formula  space group  system  functional  remark  result
monoclinic Na2Zn2S3  No. 14  Pb_Na center, 1 in 8  PW91  -  M_tot per cell 1 μ_B; maximum site-projected spin moment 0.179 μ_B
rhombohedral CdSnF6  No. 148  Ga_Sn center, under +3% of biaxial strain in the (0001) plane, 1 in 4  DFT (r2SCAN)  -  M_tot per cell 1 μ_B; maximum site-projected spin moment 0.145 μ_B
rhombohedral PdNi  No. 166  In_Pd center, 25% In  TPSS  doubtful  M_tot per cell 2.449 μ_B
orthorhombic NaCoCl3  No. 63  Pb_Na center, 1 in 6  DFT (PBEsol)  -  M_tot per cell 17 μ_B; maximum site-projected spin moment 2.394 μ_B